hybrid DFT (HSE06) gives rhombohedral BeGaNS (space group R3m) (carriers: holes) (remark: or more) a maximum effective mass of holes over all directions with the HSE06 hybrid functional of 50 m_0.